DFT-r2SCAN predicts that Ti-doped Σ11 (113)[1-10] symmetric tilt grain boundary in fcc Rh (substituting on the most compressed Rh site, one solute atom per 0.84 nm²) (remark: this method missed its lab check) has a segregation energy relative to a substitutional site in bulk Rh (negative = favorable segregation) of 0.02 eV.